DFT results

Mn3Ta4O12F2 in R-3m by PBE+U -> largest spin moment on one atom 4.690 μB
CdVO3 in Cmmm by revTPSS -> largest spin moment on one atom 1.020 μB
ScFeLa2O6 in P4/mmm, at a pressure of 5 GPa by AM05 (remark: doubtful) -> largest spin moment on one atom 2.158 μB
NdOCl in Cmme by PBEsol0 -> largest spin moment on one atom 2.838 μB